DFT results

At the PBEsol level, Sn substituting for As (6-fold site) in La2PtAs2 [P63/mmc] (1 in 12) shows a ΔE_sub of 2.0 eV.
According to SCAN+rVV10, a bismuth-on-silicon substitution (next to 1 Ir, 7 Nb and 1 Si) in Nb2IrSi2 [C2/m] (substitution level 1/12) (remark: doubtful: it includes the strain energy of another functional's geometry) has a ΔE_sub of 3.1 eV.
According to PBEsol, Se substituting for O (2-fold site) in ZnWO4 [P2/c] (1 in 16) has a ΔE_sub of 3.9 eV.
At the HSE06 level, Cl substituting for S in NaCNS [Pnma] (1 in 8) shows a ΔE_sub of 1.4 eV.